Mg and Zr co-doped wurtzite GaN (12.5% and 12.5% of cation sites, respectively), unstressed single-domain crystal, disorder represented by a single Ga36Mg6Zr6N48 quasirandom cell
functional: r²SCAN+rVV10
remark: not checked against measurements
C11: 301 GPa
C12: 136 GPa
C13: 112 GPa
C33: 266 GPa
C44: 81 GPa

reduced-density amorphous InGaZnO4 (ρ = 4.75 g cm⁻³), Ga atom (bonded to 4 O; 3.81 Å from the defect) at interstitial H (charge -1; as H on metal; nearest metals Ga at 1.6 Å, Ga at 3.3 Å, Zn at 3.5 Å, Zn at 3.5 Å and Ga at 3.6 Å)
functional: HSE06 on r²SCAN geometries
remark: such values missed their lab check; a learned potential made the glass; usually not the lowest form at this charge; includes a lasting rearrangement of the glass
⁷¹Ga quadrupolar coupling constant C_Q: -18.0 MHz

fluorite-type CoSi2 [Fm-3m], Mo on Co's site
functional: DFT-r2SCAN
remark: not checked against measurements
lowest eigenvalue of the elastic dipole tensor (positive for lattice expansion): 3.3 eV
second-largest principal component of the elastic dipole tensor (positive if the defect expands the lattice): 16.9 eV
largest eigenvalue of the defect force-dipole tensor (positive when the defect expands the lattice): 16.9 eV

Mg-doped m-HfO2 (P21/c), 3.12 cat% Mg, with 1.56% compensating O vacancies, ε_xx = ε_yy = -2% referred to the polar phase's (111) plane, this phase's own lowest-energy orientation, one SQS realization, Hf31MgO63
functional: HSE06 on r²SCAN+rVV10 geometries
remark: not checked against measurements; the monoclinic phase is strongly distorted
theoretical band gap (counting any defect levels): 5.65 eV